First-principles data

Crystal  Symmetry  lab value  Method  Remark  Formation energy [eV/atom]
germanium(IV) oxide  C2/m  GeO2 (quartz type, P3121): formation enthalpy -131.7 kcal/mol  DFT (r2SCAN)  -  -1.77
Sn4O3Se3Te2  Pm  -  MACE-MPA-0 (machine-learned potential)  doubtful: it includes the strain energy of another functional's geometry  -0.63
Cu3AgCd2Ge2S2Te6  P1  -  hybrid DFT (HSE06)  -  -0.32
Ti2Mo5CrN8  P3m1  -  revTPSS  doubtful: it includes the strain energy of another functional's geometry  -0.70